Calculated properties

Compound	Space group	Case	Functional	Remark	Result
C₂H₆S₂	P2₁2₁2₁, No. 19	-	HISS	-	computed band gap E_g 5.93 eV
MoTe₈Ti₂Zr	P2/m, No. 10	-	r²SCAN+rVV10	-	magnetic moment per atom 0.18 Bohr magnetons per atom
C₄H₉NO₄Se	Pc, No. 7	under an applied pressure of 4.5 GPa	HSE06+D3(BJ)	-	average electron effective mass 1.74 mₑ
HfTi2Cr2N5	R-3m	-	PBEsol	not the ground state	magnetic moment per atom 0.38 Bohr magnetons per atom
ordered TiSe₀.₂₅Te₁.₇₅	Pm, No. 6	-	r²SCAN+rVV10	-	density 5.840 g cm⁻³; mean nearest-neighbour (NN) spacing 2.734 angstrom; a-axis lattice constant 6.449 angstrom; cell parameter along the b axis 3.726 angstrom; c-axis lattice parameter 13.77 angstrom; β angle of the conventional unit cell 90.11 °
AlCFe₂Pt	P4/mmm, No. 123	-	PET-OMat-S (machine-learned potential)	-	elastic stiffness coefficient c44 30.51 GPa; Poisson's ratio (Voigt–Reuss–Hill average) 0.336; longitudinal wave velocity of the polycrystalline aggregate 5.175 km/s; transverse sound velocity v_t of the polycrystalline aggregate 2.571 km/s; θ_D from the mean sound velocity 376.5 K
BiO₂Sm₂	I4/mmm, No. 139	-	HSE06	-	computed band gap E_g 0.00 eV
NbPSe₂Sr	P4/mmm, No. 123	-	MS-PBEl	doubtful	electronic DOS in a window of about ±0.2 eV centered on the Fermi energy 0.375 states/eV per atom
CuCoRhF6	P312	spins parallel	LDA+U	-	magnetic moment per atom 0.33 Bohr magnetons per atom
ordered AlSb₀.₅P₀.₅	I4̄2d, No. 122	under an applied pressure of 2 GPa	TPSS	-	volume 25.3 A^3/atom
C₁₈H₁₀O₄	P1̄, No. 2	-	r²SCAN+D3(BJ)	doubtful	average electron effective mass 1.42 mₑ
AlInPSb	P4̄m2, No. 115	in the GaAlPSb lattice	TASK	-	computed minimum vertical band gap 1.051 eV